compound & space group & system & method & remark & result \\
\hline
MgLa2 & P4/mmm & - & DFT-PBEsol & - & average volume per atom 31.3 Å3/atom \\
Rh-Pd compound RhPd & P3m1 & (11-20) face, d$_{slab}$ = 6.8 Å & hybrid DFT (HSE06) & doubtful & near-Fermi-level density of states (DOS, window half-width ≈ 0.2 eV) 0.796 states/eV per atom \\
Ba$_2$WAlO$_6$ (barium tungsten aluminum oxide) & Fm-3m & - & DFT (LDA) & - & near-Fermi-level density of states (DOS, window half-width ≈ 0.4 eV) 0.436 states/eV per atom \\
Pd-Au-In compound PdAu$_3$In & Cmcm & (110) face, d$_{slab}$ = 8.0 Å & optPBE-vdW & - & near-Fermi-level density of states (DOS, window half-width ≈ 0.2 eV) 0.377 states/eV per atom \\